Simulation summary

| compound | case | functional | remark | solute segregation energy, referenced to a substitutional site in bulk Cu (negative values favour segregation) [eV] |
|---|---|---|---|---|
| zinc at the [1-10] tilt Σ11 (332) symmetric coincidence-site-lattice grain boundary in FCC Cu | solute on the Cu site 1.1 Å away from the interface plane, boundary area of 1.20 nm² per solute atom | DFT-r2SCAN | this method missed its lab check | -0.07 |